Computed values

Task: estimate the HSEsol result for Mo3ZrS5Te3 (P3m1).
Answer: largest spin moment on one atom 0.310 μB

Task: estimate the SevenNet-0 (machine-learned potential) result for Ni3CuAu5 (Fmm2) (remark: doubtful: it relaxed to a cell whose proportions differ from the given one's by over 8%).
Answer: volume 15.1 Å³/atom

Task: estimate the DFT-PBEsol result for Sn2Ag4Ba3 (C2/m).
Answer: volume 30.6 Å³/atom

Q: What does r²SCAN0 give for ScYK2Te4 (P2/m)?
A: The calculated widest gap near the Fermi level is 2.729 eV and the calculated gap between filled and empty levels is 2.729 eV.